compound  space group  case  functional  E_surf [J m-2]
Al2SrTe4  #97  (100) face  r2SCAN+rVV10  0.30
Nb2Ti  #69  (113) face  r2SCAN+rVV10  2.35
ordered chalcopyrite SnZnP2  -  (100) face  r2SCAN  0.83
MoBeO4  #152  (10-10) face  r2SCAN  0.57